* HfO2(-111) (monoclinic, fluorinated, 18.3 F/nm²), one impact of a neutral 25 eV Ar atom, incident along the normal, aimed at a point 0.1 Å from the middle of the widest gap between the top atoms, on a line that passes 1.73 Å from F 1.0 Å above the top and 1.85 Å from F 0.3 Å above the top, slab at 0 K, at the moment of the greatest force on the projectile: r2SCAN molecular dynamics (remark: one trajectory, not a mean) F_projectile 59.5 eV/Å, instantaneous distance of the projectile from the nearest hafnium atom 1.64 Å, projectile depth d below the host's uppermost atom (d < 0 above it) -1.03 Å, kinetic energy carried by the projectile 3.56 eV
* clean Pt(111), one impact of a neutral 6.8 eV Xe atom, projectile launched 30° from the normal, aimed to miss one top-layer platinum atom by 2.00 Å and another by 1.15 Å, 0 K substrate, taken when the projectile feels the strongest force: r2SCAN molecular dynamics (remark: one trajectory, not a mean) F_projectile 10.1 eV/Å, instantaneous distance of the projectile from the nearest platinum atom 2.22 Å, projectile depth d below the host's uppermost atom (d < 0 above it) -1.63 Å, kinetic energy carried by the projectile 1.86 eV